First-principles data

YPt3As (100) in I4mm (4.0 Å film) was studied in r²SCAN+SOC, where its electron work function equals 3.94 eV.
ZrNi5B2 (100) in Immm (8.4 Å film) was studied in DFT (PBEsol), where its electron work function equals 4.53 eV.
BaAs3 (010) in P21/c (11.7 Å film) was studied in HSE06 hybrid DFT, where its electron work function equals 4.02 eV.
The (110) surface of OsAl in Pm-3m (6.4 Å film) was studied in DFT-LDA, where its electron work function equals 5.14 eV.
Within HSE06 hybrid DFT, AgCuSn (110) in F-43m (8.6 Å film) (remark: doubtful) is found to have an electron work function of 4.35 eV.
Within r2SCAN meta-GGA, the (10-10) surface of Sc3NiAu2 in P-3m1 (4.0 Å film) is found to have an electron work function of 3.13 eV.
Within vdW-DF2, IrO3 (11-20) in R-3c (4.8 Å film) is found to have an electron work function of 6.94 eV.
Within HSEsol, a (11-20) film of ZrAuGa (about 9 Å thick) is found to have an electron work function of 4.63 eV.
Within SOGGA, the (010) surface of Au2ZnAl2 in Pmmn (10.8 Å film) is found to have an electron work function of 4.60 eV.
Within DFT-LDA, ZrNb2Mo2 (001) in Cmcm (9.3 Å film) is found to have an electron work function of 4.29 eV.
Within DFT (PBEsol), W2MoGe3Si3 (110) in I4mm (4.6 Å film) is found to have an electron work function of 4.57 eV.
BaCa2Mg2Sn2 (10-11) in R-3m (4.3 Å film) was studied in HISS, where its electron work function equals 3.18 eV.